- trigonal SrPdPO6 (P312): SevenNet-0 (machine-learned potential) lowest optical phonon frequency at Γ (imaginary shown as negative) 115.3 1/cm
- orthorhombic BaLa3Te4 (Cmmm): PET-MAD-S 1.6 (machine-learned potential) lowest optical phonon frequency at Γ (imaginary shown as negative) -68.77 1/cm